{"compound": "LiGe3SbTe5", "space_group": "R3m", "system": "temperature: 600, doping: 19", "method": "scattering in proportion to the density of states in r2SCAN with spin-orbit coupling", "Seebeck coefficient at 600 K and an electron concentration of 10¹⁹ cm⁻³ (scattering rate proportional to the DOS) [μV/K]": -180, "Seebeck coefficient at 600 K and a hole concentration of 10¹⁹ cm⁻³ (scattering rate proportional to the DOS) [μV/K]": 192}
{"compound": "ScLa3O6", "space_group": "R-3", "method": "DFT-HSE06", "formation energy [eV atom⁻¹]": -3.6}
{"compound": "InAl2N3", "space_group": "Cmc21", "method": "r2SCANh", "remark": "without LO-TO splitting", "highest phonon wavenumber at q = 0 (without LO–TO splitting) [cm^-1]": 800}
{"compound": "MgMnCr4O8", "space_group": "F-43m", "method": "r2SCAN+U", "modulus of elasticity in shear [GPa]": 71, "Young's modulus of elasticity [GPa]": 188}
{"compound": "MoNbB", "space_group": "Cmcm", "method": "r2SCAN with the coupling to phonons", "Sommerfeld constant from r2SCAN with any spin-orbit coupling correction included [mJ/(mol K²)]": 3.47}
{"compound": "ZnMg2Se2S", "space_group": "Cmc21", "method": "DFT-HSE06", "computed E_g [eV]": 3.5}
{"compound": "Zn2CoTa2O8", "space_group": "C2/c", "method": "DFT-r2SCAN", "formation energy [eV atom⁻¹]": -2.4}
{"compound": "In2La6O", "space_group": "Fm-3m", "method": "DFT-PBEsol", "bulk modulus B_0 [GPa]": 44}
{"compound": "In3Cu2La3", "space_group": "Cmcm", "method": "DFT-r2SCAN", "bulk modulus B_0 [GPa]": 55}
{"compound": "KMo3S3", "space_group": "P63/m", "method": "G0W0 from r2SCAN", "hot-electron lifetime at 2 eV (G0W0) [fs]": 29.7, "G0W0 electron inelastic scattering length at 2 eV [nm]": 6.0, "G0W0 electron inelastic scattering length at 5 eV [nm]": 1.5}
{"compound": "ReYO4", "space_group": "Cmcm", "method": "DFT-r2SCAN", "volumetric mass density [g/cm^3]": 7.18, "energy above the lowest-energy combination of other phases [meV per atom]": 50, "crystal binding energy relative to isolated atoms [eV atom⁻¹]": 6.44, "electronic DOS g(E_F) [per eV per atom]": 0.19}
{"compound": "Mg2InSbN4", "space_group": "Pmn21", "method": "DFT-r2SCAN", "atomic volume [Å3/atom]": 14}